formula & symmetry & system & theory & remark & result \\
\hline
Ru2PtCuAl2 & P4/mmm & - & PET-MAD-S 1.6 (machine-learned potential) & - & bulk modulus K 198 GPa \\
Ni6Zn2Ge & - & (10-10) film, about 12 Å thick (on the ordered crystal's own axes) & r2SCAN & - & work function φ 4.8 eV \\
trigonal PtSn$_3$S$_8$ & P$\bar{3}$m1 & - & r2SCAN+D3(BJ) & - & electron band mass 1.35 m_0 \\
tetragonal GaFe$_2$Ti$_3$ & P4/mmm & (110) face, 8.2 Å film & PBEsol & - & work function φ 4.4 eV \\
V4CrCo & P4/mmm & (110) surface, 8.2 Å film & PBEsol & - & density of states within about 0.2 eV of the Fermi energy 1.246 states/eV per atom \\
tetragonal Al$_3$AuY$_4$ & P4/mmm & - & r2SCAN & - & a 3.606 Å; lattice parameter c 14.41 Å; mass per unit volume 5.613 g/cc; avg. NN distance r$_{NN}$ 3.110 Å; minimum nearest-neighbour distance 3.099 Å \\
cubic platinum (Pt) & Fm$\bar{3}$m & - & HSE06 & - & density of states within about 0.4 eV of the Fermi energy 1.230 states/eV per atom \\
TiIrCoGe & I-4m2 & (100) surface, 7.7 Å film & r2SCAN+rVV10 & - & work function φ 4.5 eV \\
trigonal Rh$_3$Mn$_2$Sb & P$\bar{3}$m1 & (11$\bar{2}$0) face, 8.7 Å film & HSEsol & doubtful: it includes the strain energy of another functional's geometry & γ$_{surf}$ 1.8 J/m^2 \\
orthorhombic ZrPdCoSi$_2$ & F222 & - & HSE06 & - & v$_t$ (polycrystal) 3.713 km s⁻¹; elastic-constant Debye temperature T$_D$ 506.8 K \\
Ru2CoNi & P-6m2 & - & PBEsol & - & enthalpy of formation 0.1 eV atom⁻¹ \\
rhombohedral PdIr$_2$Y$_4$ & R$\bar{3}$m & Lu$_\text{Y}$ (7-fold site), 1 in 16 & HSE06 & - & density of states within about 0.4 eV of the Fermi energy 0.418 states/eV per atom \\